First-principles data

Calculations on HfTiPd2Cu2Al2 in P-4m2 with SCAN yield a ΔH_f of -0.7 eV atom⁻¹.
With PET-OMat-S (machine-learned potential), we obtain for hexagonal AuHf4N2S in #187 a ΔH_f of -1.4 eV atom⁻¹.
Calculations on A15 Zr3Au in Pm-3n with SCAN+rVV10 (remark: doubtful: it includes the strain energy of another functional's geometry) yield a ΔH_f of -0.5 eV atom⁻¹.
With BLYP, we obtain for tetragonal GeLi2Te4Zn in #82 a ΔH_f of -0.6 eV atom⁻¹.
Calculations on tetragonal CIn2Ti6 in #123 with r²SCAN yield a ΔH_f of -0.4 eV atom⁻¹.
Calculations on orthorhombic MoNb3Ru2 in #65 with r²SCAN yield a ΔH_f of -0.3 eV atom⁻¹.
Calculations on triclinic BBaO3 in #1 with LAK (remark: doubtful: it includes the strain energy of another functional's geometry) yield a ΔH_f of -2.6 eV atom⁻¹.
Calculations on orthorhombic GaLaOS2 in #29 with GGA-PBEsol yield a ΔH_f of -2.0 eV atom⁻¹.
Calculations on orthorhombic Mg3SeSnTe3 in #25 with r²SCAN yield a ΔH_f of -0.8 eV atom⁻¹.
Calculations on cubic F6MgSi in #225 with r²SCAN yield a ΔH_f of -3.6 eV atom⁻¹.
With HSE, we obtain for tetragonal Ga6MgZr in #123 (remark: doubtful: it includes the strain energy of another functional's geometry) a ΔH_f of -0.3 eV atom⁻¹.
Calculations on tetragonal AuInTe2 in #122 with optB88-vdW yield a ΔH_f of -0.2 eV atom⁻¹.